First-principles data

Within r2SCAN+rVV10, K₂PbCuCl₆ (P2₁/c, monoclinic) is found to have a highest magnetic moment on any atom of 0.55 μB, a saturation magnetization of 0.00 T and an energy by which FM order is favored over the best competing order of -18 meV per magnetic atom.
Experimentally, Fe2GeS4 (phase not stated) has an ordered moment of 3.98 μB (for Fe, 4.2 K, Fe I site). Within r2SCAN, iron germanium sulfide (Fe₂GeS₄) (Pmn2₁, orthorhombic) is found to have a highest magnetic moment on any atom of 3.17 μB, a saturation magnetization of 0.00 T and an energy by which FM order is favored over the best competing order of -128 meV per magnetic atom.
When BaLa2CuO5 (P4/mbm) is measured, the saturation moment per atom is 0.95 μB (La 422-phase, tetragonal P4/mbm, per Cu atom). brown-phase BaLa₂CuO₅ was studied in PBE, where its highest magnetic moment on any atom equals 0.54 μB, its saturation magnetization equals 0.08 T and its energy by which FM order is favored over the best competing order equals 0.0 meV per magnetic atom.
Within PBE, Mn₂O(PO₄) (I4₁/amd, tetragonal) is found to have a highest magnetic moment on any atom of 3.68 μB, a saturation magnetization of 0.00 T, an abs(P(EF)) of 0.0 % and an energy by which FM order is favored over the best competing order of -69 meV per magnetic atom.
Within r2SCAN, CuMn₇O₁₂ (P1, triclinic) (remark: the magnetic order is undecided) is found to have a highest magnetic moment on any atom of 3.87 μB, a saturation magnetization of 0.00 T, an abs(P(EF)) of 0.0 % and an energy by which FM order is favored over the best competing order of -34 meV per magnetic atom.
Within r2SCAN, Y₃Cu₃O₇ (Cm, monoclinic) (remark: the magnetic order is undecided) is found to have a highest magnetic moment on any atom of 0.43 μB, a saturation magnetization of 0.00 T and an energy by which FM order is favored over the best competing order of 0.0 meV per magnetic atom.
TaNi2 (Fd-3m) was studied in r2SCAN, where its highest magnetic moment on any atom equals 0.41 μB, its saturation magnetization equals 0.34 T, its abs(P(EF)) equals 41 % and its energy by which FM order is favored over the best competing order equals 23 meV per magnetic atom.
Within r2SCAN+U, FeVO3(OH) (Pmn21) is found to have a highest magnetic moment on any atom of 3.85 μB, a saturation magnetization of 0.00 T and an energy by which FM order is favored over the best competing order of -95 meV per magnetic atom.
CuUBr₄ (C2/m, monoclinic) was studied in r2SCAN+rVV10, where its highest magnetic moment on any atom equals 2.78 μB and its saturation magnetization equals 0.00 T.
Within r2SCAN+rVV10, V5O4F2 (P-3m1) (remark: the magnetic order is undecided) is found to have a highest magnetic moment on any atom of 2.12 μB, a saturation magnetization of 0.00 T and an energy by which FM order is favored over the best competing order of -397 meV per magnetic atom.
Ba₁₃Ir₂Zn₄ (Immm, orthorhombic) was studied in r2SCAN, where its highest magnetic moment on any atom equals 0.26 μB, its saturation magnetization equals 0.04 T, its abs(P(EF)) equals 2 % and its energy by which FM order is favored over the best competing order equals 370 meV per magnetic atom.
Within r2SCAN, Gd₃CON (P3m1, trigonal) (remark: the magnetic order is undecided) is found to have a highest magnetic moment on any atom of 6.95 μB, a saturation magnetization of 2.57 T, an abs(P(EF)) of 100 % and an energy by which FM order is favored over the best competing order of 0.0 meV per magnetic atom.
EuBO3 (R-3c) was studied in r2SCAN, where its highest magnetic moment on any atom equals 5.98 μB and its saturation magnetization equals 1.11 T.
Ba2EuBiO6 (Fm-3m) was studied in r2SCAN+rVV10 (remark: the magnetic order is undecided), where its highest magnetic moment on any atom equals 5.88 μB, its saturation magnetization equals 0.00 T and its energy by which FM order is favored over the best competing order equals 0.0 meV per magnetic atom.
Rb₈Mn₄F₁₉ (Pm3̄m, cubic) was studied in r2SCAN+U, where its highest magnetic moment on any atom equals 4.18 μB, its saturation magnetization equals 0.14 T and its energy by which FM order is favored over the best competing order equals -43 meV per magnetic atom.
Al₂CrO₄ (I4₁/amd, tetragonal) was studied in r2SCAN+U, where its highest magnetic moment on any atom equals 3.05 μB, its saturation magnetization equals 0.00 T and its energy by which FM order is favored over the best competing order equals -33 meV per magnetic atom.
Within r2SCAN+U, Cu₂CoO₃ (C2/m, monoclinic) is found to have a highest magnetic moment on any atom of 2.53 μB, a saturation magnetization of 0.00 T and an energy by which FM order is favored over the best competing order of -97 meV per magnetic atom.
Within r2SCAN, Zr₂MnFe₃ (R3̄m, rhombohedral) is found to have a highest magnetic moment on any atom of 2.88 μB, a saturation magnetization of 0.91 T, an abs(P(EF)) of 14 % and an energy by which FM order is favored over the best competing order of 58 meV per magnetic atom.
Within r2SCAN, W₄Fe₃Co₂Si₃ (Amm2, orthorhombic) is found to have a highest magnetic moment on any atom of 2.33 μB, a saturation magnetization of 0.59 T, an abs(P(EF)) of 33 % and an energy by which FM order is favored over the best competing order of 8 meV per magnetic atom.
Within r2SCAN, ordered Mg₀.₅Hg₁.₅Zr (P4/mmm, tetragonal) is found to have a highest magnetic moment on any atom of 0.19 μB, a saturation magnetization of 0.00 T, an abs(P(EF)) of 0.0 % and an energy by which FM order is favored over the best competing order of -1 meV per magnetic atom.
Within r2SCAN+U, clinopyroxene CaMnSi₂O₆ is found to have a highest magnetic moment on any atom of 4.22 μB, a saturation magnetization of 0.00 T and an energy by which FM order is favored over the best competing order of -8 meV per magnetic atom.
zircon-type yttrium chromate(V) was studied in r2SCAN, where its highest magnetic moment on any atom equals 0.80 μB, its saturation magnetization equals 0.15 T, its abs(P(EF)) equals 100 % and its energy by which FM order is favored over the best competing order equals 16 meV per magnetic atom.
Na₅Fe₄O₈ (P1, triclinic) was studied in r2SCAN, where its highest magnetic moment on any atom equals 3.55 μB, its saturation magnetization equals 0.05 T and its energy by which FM order is favored over the best competing order equals -246.4 meV per magnetic atom.
Within r2SCAN, NaCuV₂O₆ (I222, orthorhombic) is found to have a highest magnetic moment on any atom of 0.39 μB, a saturation magnetization of 0.00 T and an abs(P(EF)) of 93 %.
Within r2SCAN+U, V₂F₇ (C2/c, monoclinic) is found to have a highest magnetic moment on any atom of 1.52 μB, a saturation magnetization of 0.00 T and an energy by which FM order is favored over the best competing order of -2 meV per magnetic atom.
Within r2SCAN+U, NiReF6 (Pn-3) is found to have a highest magnetic moment on any atom of 1.74 μB, a saturation magnetization of 0.11 T and an energy by which FM order is favored over the best competing order of -22 meV per magnetic atom.
Zr3Cd (P63/mmc) was studied in r2SCAN, where its highest magnetic moment on any atom equals 0.19 μB, its saturation magnetization equals 0.11 T, its abs(P(EF)) equals 20 % and its energy by which FM order is favored over the best competing order equals 5.1 meV per magnetic atom.
LaCoAl₃ (I4mm, tetragonal) was studied in r2SCAN, where its highest magnetic moment on any atom equals 1.23 μB, its saturation magnetization equals 0.00 T, its abs(P(EF)) equals 0.0 % and its energy by which FM order is favored over the best competing order equals -12 meV per magnetic atom.
Within r2SCAN, NaTcO(PO4) (Pna21) is found to have a highest magnetic moment on any atom of 1.29 μB, a saturation magnetization of 0.00 T and an energy by which FM order is favored over the best competing order of -304 meV per magnetic atom.
In the lab, MnSb (NiAs type, P63/mmc) shows an ordered moment of 3.3 μB (powder, for Mn, 293 K, magnetic form factor extrapolated to zero scattering vector, neutron diffraction). In the lab, MnSb (P63/mmc) shows a saturation magnetisation of 0.89 T (293 K). zincblende manganese antimonide was studied in r2SCAN, where its highest magnetic moment on any atom equals 4.12 μB, its saturation magnetization equals 0.78 T, its abs(P(EF)) equals 100 % and its energy by which FM order is favored over the best competing order equals 208.9 meV per magnetic atom.
Within r2SCAN+U, Rb4Cr2I7Br2 (Cmm2) (remark: the magnetic order is undecided) is found to have a highest magnetic moment on any atom of 3.56 μB, a saturation magnetization of 0.00 T and an energy by which FM order is favored over the best competing order of -2 meV per magnetic atom.
Within r2SCAN, Mg2NiRu3Sn2 (Pn-3m) is found to have a highest magnetic moment on any atom of 0.26 μB, a saturation magnetization of 0.04 T, an abs(P(EF)) of 4 % and an energy by which FM order is favored over the best competing order of 5 meV per magnetic atom.